DFT results

Formula	Method	Incompressibility [GPa]
L1₁-ordered CuPt	r²SCAN	219